DFT results

compound  symmetry  functional  theoretical bandgap energy [eV]
ZrTeFI  Pm  rVV10  0.72